First-principles data

r²SCAN gives VRh in P2/m (-1% biaxial strain in the (001) plane) a longest center-to-vertex distance in the V coordination polyhedron of 2.800 angstrom and an out-of-plane strain ε⊥ for the (001) orientation of 0.795 %.

r²SCAN predicts that Nb2 Ti6 V1 Zn3 in Cmmm ((001)-plane biaxial strain: +1.2%) has a longest center-to-vertex distance in the V coordination polyhedron of 3.237 angstrom and an out-of-plane strain ε⊥ for the (001) orientation of -1.629 %.